Simulation summary

monoclinic HfO2 (P21/c), F on O's site next to Sr on Hf's site by HSE06 (remark: the host may rearrange around Sr_Hf(0)) → binding energy (positive if they attract) (between neutral defects) 5.04 eV